{"compound": "magnesia", "space_group": "Fm-3m", "system": "Tc replacing Mg, charge 0, spin 1/2, about D4h symmetry, nucleus: Mg with 6 O at 2.09 to 2.12 Å, 2.99 Å from the atom with the most spin, mean of 4 alike", "method": "DD-PBE0 on HSE06 geometries", "remark": "the isotropic part lacks core polarization", "isotropic part of the ²⁵Mg hyperfine tensor [MHz]": -0.06, "b(²⁵Mg) = (A∥ − a)/2 [MHz]": -0.15}